r2SCAN with HSE06 band edges predicts that substitutional Fe on the Li site in Li4SeO5 (C2/c, #15) (on the 8f position with (x, y, z) = (0.2, 0.34, 0.15)) (remark: further charges may be stable) has a spectral width of the emission at T = 300 K (e⁻ capture, initial q = +2) of 0.61 eV.